When Al2 Mn1 Ni1 (space group P4/mmm, #123) is calculated with PBE, the D(E) averaged from about 0.2 eV below to about 0.2 eV above EF is 0.457 states/eV per atom, the Fermi velocity averaged over the Fermi surface is 4.362 10⁵ m/s, the spin polarisation near the Fermi level is -21.59 % and the maximum site-projected spin moment is 2.207 μ_B.